First-principles data

r2SCAN meta-GGA predicts that YBiO2Se (P21/m) has a Pugh ratio (K/G) of 2.88, a longitudinal wave speed c_L of 4.27 km s⁻¹, a S-wave velocity V_S of 2.08 km s⁻¹, a Debye sound velocity v_D of 2.34 km s⁻¹, a Θ_D of 260 K and a minimal lattice thermal conductivity (k_min) of 0.65 W/(m K). r2SCAN meta-GGA predicts that Ba2Ni2In3 (C2/m) (remark: metallic, and in good metals electrons carry most of the heat) has a Pugh ratio (K/G) of 2.30, a longitudinal wave speed c_L of 3.39 km s⁻¹, a S-wave velocity V_S of 1.78 km s⁻¹, a Debye sound velocity v_D of 1.99 km s⁻¹, a Θ_D of 200 K and a minimal lattice thermal conductivity (k_min) of 0.44 W/(m K).